{"formula": "Al3PAs2", "sg": "I-4m2", "case": "(100) surface, 7.9 Å film", "xc": "r2SCAN meta-GGA", "E_vac − E_VBM [eV]": 5.7}
{"formula": "germanium-I (0 0 1) surface", "case": "7.1 Å film, hydrogen-capped", "xc": "GGA-PBE", "E_vac − E_VBM [eV]": 4.9}
{"formula": "AuAg3", "case": "(111) film, about 10 Å thick, with In for the outermost Ag", "xc": "GGA-PBE", "remark": "doubtful", "N(E) within ~0.2 eV of EF [states/eV per atom]": 0.251}
{"formula": "tantalum diarsenide (1 0 0) surface", "sg": "C2/m", "case": "12.3 Å film", "xc": "GGA-PBE", "calculated energy band gap [eV]": 0.0}